Simulation summary

Pd5AgSe (P4/mmm) by HISS -> computed band gap 0.00 eV
MgZnBiSbN4 (Pc) by DSH -> median energy of the optical transitions 5.577 eV
BaAgCuBi2 (P4/nmm), at the lattice parameters of BaAgCuSb2 by HSE12 -> computed band gap 0.00 eV
Ti3SnO8 (P2), +0.75% uniaxial strain parallel to [100] by rigid-ion Morse (force field) -> energy relative to the unstrained cell 0.485 meV/atom, uniaxial stress, positive in tension 1.931 GPa
CuFeCl3I (P1) by LDA (remark: not the ground state) -> computed band gap 0.00 eV
MnCu4Al5 (P4/mmm) by r2SCAN -> spin polarisation near the Fermi level -13.25 %, largest spin moment on one atom 2.575 μB
PoSe3 (Im-3m), +0.75% biaxial strain in the (001) plane by r2SCAN -> density 7.074 g/cm³, mean distance to the nearest neighbour 2.943 Å, shortest distance from Se to its first shell of neighbours 2.943 Å, longest distance from Se to its first shell of neighbours 2.982 Å, strain normal to the (001) plane -0.589 %
Ti5Pt4Au (P4/mmm) by r2SCAN -> density of states within about 0.2 eV of the Fermi level 1.085 states/eV per atom, shear modulus (Hill average) 77.69 GPa, Young's modulus (Hill average) 206.2 GPa, elastic constant C11 285.4 GPa, elastic constant C12 142.6 GPa, elastic constant C13 153.3 GPa
Fe6C3N2 (R-3m), on the lattice of Al6C3N2 by HSE06 -> net magnetic moment 1.75 μB/atom
HfW2N (P4/nmm) by r2SCAN-L -> volume 14.0 Å³/atom
Ti3VRh4 (I4/mmm) by HISS -> net magnetic moment 0.28 μB/atom
C40 CrSi2 (P6222), +0.75% biaxial strain in the (0001) plane by PBEsol -> energy relative to the unstrained cell 1.773 meV/atom, mean in-plane stress, positive in tension 3.244 GPa